Simulation summary

Sc2BC2 in #139
functional: DFT-r2SCAN
C p-projected N(EF): 0.053 per eV per atom of any kind

SnHf2C MAX phase
functional: DFT-r2SCAN
C p-projected N(EF): 0.016 per eV per atom of any kind

calcium tantalum carbide CaTa3C4 in #166
functional: DFT-r2SCAN
C p-projected N(EF): 0.109 per eV per atom of any kind